DFT results

## L12 scandium trialuminide, manganese substitutional on aluminum
DFT-r2SCAN results
remark: not checked against measurements
slope of the formation energy with tensile strain under uniaxial stress along [100] (maximum over orientations): -2 meV/%